Simulation summary

- SnPb2TeO4Br2 (space group Amm2), -2.4% biaxial strain in the (100) plane: PET-OMat-S (machine-learned potential) volume 20.3 Å³ per atom
- orthorhombic BaSrPt$_{2}$Ge$_{6}$ (space group Amm2): HSEsol volume 20.4 Å³ per atom
- trigonal SnZn$_{2}$SeTe$_{2}$ (space group P3m1): r²SCAN volume 30.9 Å³ per atom
- tetragonal CsAuBr3 perovskite, (001) in-plane biaxial strain of -0.8%: PBEsol volume 32.4 Å³ per atom
- trigonal In$_{2}$Al$_{2}$STe$_{3}$ (space group P3m1), -1% (0001) biaxial strain: HSE06+D3 volume 31.2 Å³ per atom
- hexagonal Y$_{3}$Ni$_{2}$Ag$_{3}$ (space group P-62m): r²SCAN volume 20.3 Å³ per atom
- orthorhombic Au$_{5}$Al$_{3}$ (space group Cmmm): r²SCAN volume 16.4 Å³ per atom
- Fe3Co4Ni5 (space group P4/mmm): EAM (force field) volume 11.2 Å³ per atom
- rhombohedral fluorine (F) (space group R-3m): HSE06+D3 (remark: doubtful: two programs disagree under rVV10) volume 16.2 Å³ per atom
- tetragonal Mn$_{2}$IrCo$_{2}$PdGa$_{2}$ (space group P-4m2): PBEsol volume 12.8 Å³ per atom
- monoclinic Cd$_{4}$SnSiO$_{8}$ (space group P2/m): PBEsol volume 11.8 Å³ per atom
- orthorhombic MoNbRu$_{4}$Co$_{2}$ (space group Pmm2): r²SCAN volume 13.4 Å³ per atom